{"formula": "TaFeO4", "sg": "F222", "xc": "DFT-PBEsol", "magnetization M [Bohr magnetons per atom]": 0.00}
{"formula": "K3ClBr2", "sg": "P-3m1", "case": "at 0.5 GPa", "xc": "hybrid DFT (HSE06)", "theoretical smallest valence-to-conduction band gap at the same k-point [eV]": 5.801}
{"formula": "NbPbP2O8", "sg": "C2/m", "xc": "SevenNet-0 (machine-learned potential)", "atomic volume [Å3/atom]": 14.5}
{"formula": "Al5In3P6As2", "sg": "R3m", "case": "on the lattice of In3Al5P6Sb2", "xc": "r2SCAN-L", "theoretical E_gap [eV]": 0.95}
{"formula": "HfZnN2", "sg": "I-42d", "xc": "DFT-PBEsol", "stiffness matrix element C33 [GPa]": 221.3, "stiffness matrix element C44 [GPa]": 68.56, "Poisson's ratio (Voigt–Reuss–Hill average)": 0.360, "aggregate compressional wave velocity VP [km/s]": 5.060, "transverse acoustic velocity vT in polycrystalline form [km/s]": 2.368, "Debye temperature from elastic constants [K]": 334.6}
{"formula": "ZnCd3SeTe3", "sg": "Cm", "xc": "hybrid DFT (HSE06)", "theoretical E_gap [eV]": 1.29}
{"formula": "Ca4TeSeF4", "sg": "Cmmm", "case": "+1% biaxial strain in the (001) plane", "xc": "DFT (LDA)", "theoretical E_gap [eV]": 2.00}
{"formula": "CaPt3B2", "sg": "P6/mmm", "xc": "DFT (r2SCAN)", "atomic volume [Å3/atom]": 14.0}
{"formula": "ZrNi2", "sg": "Fd-3m", "xc": "DFT-PBEsol", "remark": "doubtful: two programs disagree under PBEsol", "ρ0λ averaged over transport directions [10⁻¹⁶ Ω m²]": 9.139}
{"formula": "BiLuO3", "sg": "R-3", "xc": "DFT-PBEsol", "low-frequency dielectric constant": 28.3}
{"formula": "SnSiGe2", "sg": "P3m1", "case": "+1% biaxial strain in the (0001) plane", "xc": "DFT (r2SCAN)", "strain component in the direction normal to (0001) [%]": -0.302}
{"formula": "LiRhCa2N", "sg": "P4/mmm", "xc": "PET-OMat-S (machine-learned potential)", "remark": "without LO-TO splitting", "top zone-centre optical mode [cm⁻¹]": 681}
{"formula": "InKSe2", "sg": "P-3m1", "case": "on the lattice of KScSe2", "xc": "r2SCAN+D3(BJ)", "lowest zone-center optical phonon frequency (negative if imaginary) [cm⁻¹]": 98.15, "direction-averaged optical dielectric constant": 5.951, "polarization-averaged long-wavelength refractive index": 2.439}
{"formula": "Y2Se3", "sg": "C2/m", "case": "-3% biaxial strain in the (001) plane", "xc": "PET-OMat-S (machine-learned potential)", "atomic volume [Å3/atom]": 28.0}
{"formula": "Rb2NaAgTiSe4", "sg": "C222", "case": "at 4 GPa", "xc": "DFT (r2SCAN)", "lowest zone-center optical phonon frequency (negative if imaginary) [cm⁻¹]": 18.48, "direction-averaged optical dielectric constant": 4.773, "polarization-averaged long-wavelength refractive index": 2.185}
{"formula": "GaSrB2S2O4", "sg": "P-1", "xc": "SevenNet-0 (machine-learned potential)", "remark": "doubtful: it relaxed to a cell whose proportions differ from the given one's by over 8%", "atomic volume [Å3/atom]": 14.5}
{"formula": "FeBi3O", "sg": "Pm-3m", "xc": "DFT (r2SCAN)", "remark": "not the ground state; doubtful", "density of states N(E) averaged over approximately EF ± 0.2 eV [states/eV per atom]": 0.913, "DOS spin polarization near EF [%]": -28.73}
{"formula": "AgCu5Pt2", "sg": "I4/mmm", "xc": "HSE12", "density of states N(E) averaged over approximately EF ± 0.4 eV [states/eV per atom]": 0.210}
{"formula": "MgS2O6", "sg": "R3", "xc": "PBEsol+D3(BJ)", "atomic volume [Å3/atom]": 13.5}
{"formula": "CoN", "sg": "F-43m", "case": "at 9 GPa", "xc": "HISS", "theoretical E_gap [eV]": 0.00}
{"formula": "IrB", "sg": "Pnma", "xc": "hybrid DFT (HSE06)", "theoretical E_gap [eV]": 0.00}
{"formula": "CuPd2Zn", "sg": "Fm-3m", "case": "-0.8% biaxial strain in the (110) plane", "xc": "hybrid DFT (HSE06)", "lowest zone-center optical phonon frequency (negative if imaginary) [cm⁻¹]": 154.1}
{"formula": "ZnCd2STe2", "sg": "Cm", "xc": "hybrid DFT (HSE06)", "theoretical E_gap [eV]": 1.59}
{"formula": "NaCd2InSe2S2", "sg": "Fmm2", "xc": "hybrid DFT (HSE06)", "enthalpy of mixing ΔH_mix from the I-42m end members NaCd2InS4 and NaCd2InSe4 [meV per atom]": 3.864}